First-principles data

Compound, Symmetry, System, Functional, Remark, Result
bare Mo(110), -, "ordered monolayer of the phosphonic acid C8H19O3P (R-PO(OH)2 → RPO3H* + ½ H2, R = octyl)", rev-vdW-DF2, "not checked against measurements; a small difference, which magnifies errors", "reaction energy per added molecule (on going from 3.58 to 4.09 per nm², negative if favourable) -3.8 eV; reaction energy per added molecule (on going from 4.09 to 4.77 per nm², negative if favourable) -4.0 eV"
gas-phase oxidative addition Ru(tmm)(CO)2 + SiH2Cl2 → Ru(SiH2Cl)(tmm)Cl(CO)2, -, tmm: trimethylenemethane, r2SCAN-D4//ωB97X-D3(BJ), the same calculation in ωB97M-V missed its lab check on activation energies, "activation enthalpy at 298 K (from separated reactants, singlet path) -15.2 kJ/mol"
"amorphous mixed oxide of indium, gallium and zinc in the atomic proportions 5:1:3", -, "O atom (bonded to 3 In; 1.51 Å from the defect) at interstitial H (charge -1; as a hydroxyl; nearest metals Zn at 2.4 Å, In at 2.6 Å, In at 2.7 Å, In at 2.7 Å and In at 2.8 Å)", DFT-r2SCAN, "such values missed their lab check; a learned potential made the glass; it may ionize in a larger cell; metals trap two of the electrons, and in HSE06 such forms are almost never as stable as charge +1", quadrupole coupling C_Q of ¹⁷O 3.69 MHz; field-gradient asymmetry η 0.35
"Bi-doped, O-deficient anatase TiO₂ (2 Bi_Ti + 1 V_O in 12 f.u.)", -, "space group P1, lowest-energy configuration sampled, fully relaxed at zero pressure, a ≤ b in the parent anatase frame, single domain, strain held fixed, 0 K", DFT (LDA), the same calculation in r2SCAN+rVV10 missed its lab check; the anatase cell is partly reconstructed, "permittivity between fields of ±1 MV/cm (along b) 29.7; polarization induced by 1 MV/cm (along b, in the stiffer sense) 2.48 μC/cm²; energy density stored at 1 MV/cm (along b, in the stiffer sense) 1.23 J/cm³; polarization induced by 1 MV/cm (along b, in the softer sense) 2.61 μC/cm²; energy density stored at 1 MV/cm (along b, in the softer sense) 1.31 J/cm³"
CH₂NCCH adsorbed on the Ni/Si-terminated NiSi(111) surface, -, -, detailed balance with unit sticking on rev-vdW-DF2, this method missed its lab check on binding energies, log10 of the desorption rate constant in s⁻¹ (200 °C) -19.4; log10 of the desorption rate constant in s⁻¹ (300 °C) -12.5; log10 of the desorption rate constant in s⁻¹ (400 °C) -7.8
TaN, "P-62m, no. 189", "bound O–vacancy pair, with the vacancy on the N site,, O coordinated by 5 Ta", DFT-r2SCAN, -, shortest O-Ta distance 2.06 Å; distance of O from the nearest ideal N site (a vacated one) 0.01 Å
"HfO₂:Sr (Pca2₁, 6.25% cation-site substitution, 3.12% of O sites vacant for charge balance)", -, "(001)-oriented film, ε = -2% (biaxial), one Hf₃₀Sr₂O₆₂ special quasirandom structure, monodomain, x1 along the long cell axis, x3 along P referenced to fluorite", DFT-r2SCAN, not checked against measurements, elastic constant C44 95 GPa; elastic constant C55 89 GPa; elastic constant C66 124 GPa
bare W(110) surface, -, "reaction [C2H3O2]* + Mo(C6H6)2 → [C2H3O2]Mo(C6H6)* + C6H6 at a full inhibitor layer of acetic acid (bound by AcOH → C2H3O2* + ½ H2; 7.4 per nm²), less one molecule per cell,, slab cell with a surface area of 1.48 nm²", optB88-vdW//r2SCAN+rVV10, not checked against measurements; a structure isn't fully relaxed, reaction energy (from the separated reactants to the separated products) 2.07 eV